NaCa3ScS5 [Cm] by r²SCAN+rVV10 -> density 2.69 g/cm³, energy above competing phases 44 meV/atom, cohesive energy 5.00 eV/atom
lanthanum magnesium titanate [R-3] by r²SCAN -> density 6.10 g/cm³, energy above competing phases 6 meV/atom, cohesive energy 6.69 eV/atom
Ra2NiPoO6 [Fm-3m] by r²SCAN+U -> density 9.18 g/cm³
TlZnCl4 [P1] by rev-vdW-DF2 -> density 4.34 g/cm³
YNiSi2 [Cmcm] by r²SCAN -> density 5.16 g/cm³, energy above competing phases 181 meV/atom, cohesive energy 5.22 eV/atom, states at Fermi level 0.37 per eV per atom
HgCdO2 [Cmcm] by r²SCAN -> density 9.56 g/cm³, energy above competing phases 33 meV/atom, cohesive energy 2.62 eV/atom
Na2BeH4 [Fddd] by GGA-PBE -> density 1.23 g/cm³, energy above competing phases 20 meV/atom, cohesive energy 2.35 eV/atom
strontium hafnate [Imma] by r²SCAN -> density 7.62 g/cm³, energy above competing phases -46 meV/atom, cohesive energy 6.98 eV/atom [measured: SrHfO3 (perovskite): density = 7.74 g/cm³ (from unit-cell volume)]